Simulation summary

formula	space group	system	theory	remark	E<sub>bind</sub> (> 0 attractive, < 0 repulsive) [eV]
Ru	P6<sub>3</sub>/mmc	interstitial C paired with interstitial H, 96-site supercell, C–H distance 4.26 Å, no shared host neighbors, C coordinated by 6 Ru and H by 6 Ru	RPBE on rescaled r2SCAN geometries	not checked against measurements	0.015